First-principles data

- θ-Al$_{2}$O$_{3}$, H$_\text{i}$–Va$_\text{O}$, +1 charge state, 3-fold coordinated O site, Cs symmetry: RPBE at r²SCAN's lattice (remark: the H fills the vacancy) shortest H–Al bond length at the defect 1.707 angstrom